{"formula": "HfCu", "sg": "Pm-3m", "xc": "GGA-PBE", "remark": "doubtful: it includes the strain energy of another functional's geometry", "energy relative to the Cm phase [meV/atom]": 40.83}
{"formula": "WSSe", "sg": "Cm, no. 8", "case": "biaxially strained by -0.8% in the (100) plane", "xc": "DFT-LDA", "directionally averaged hole effective mass (harmonic mean) [m_0]": 0.782}